Simulation summary

According to r²SCAN, Ta₂AuC (space group #166) has an atomic volume of 15 Å3/atom. At the r²SCAN level, Ag₈Ga₆Sn (space group #148) shows an atomic volume of 19 Å3/atom. At the r²SCAN level, La₂Pd₆Si₃ (space group #189) shows an atomic volume of 19 Å3/atom. According to r²SCAN+rVV10, K₂TcI₂Br₄ (space group #12) has an atomic volume of 33 Å3/atom. At the r²SCAN+U level, K4CaPu3O8 (space group R-3m) shows an atomic volume of 17 Å3/atom. According to r²SCAN+rVV10, VS2 (space group R-3m) has an atomic volume of 18 Å3/atom. According to r²SCAN+U, ZnNiGe₂O₆ (space group #14) has an atomic volume of 11 Å3/atom. According to r²SCAN+rVV10, K6BaBr8 (space group Fm-3m) has an atomic volume of 38 Å3/atom. At the r²SCAN level, CoNi₆Cu₂ (space group #187) shows an atomic volume of 11 Å3/atom. At the r²SCAN level, LaRuGa₄ (space group #63) shows an atomic volume of 19 Å3/atom. According to r²SCAN+rVV10, C₂₀H₂₃N₃O₇ (space group #1) has an atomic volume of 9 Å3/atom. According to r²SCAN+rVV10, K₃ScU₂S₆ (space group #12) has an atomic volume of 26 Å3/atom.